Cd3Te2S (space group Imm2) was studied in r2SCAN+rVV10, where its volume equals 31.1 Å^3/atom. chalcopyrite copper aluminum disulfide (space group #122) was studied in r2SCANh, where its high-frequency dielectric constant equals 5.56, its min. optical phonon freq. (Γ point) equals 82 1/cm and its top of the phonon spectrum at Γ with the LO–TO correction applied equals 500 1/cm.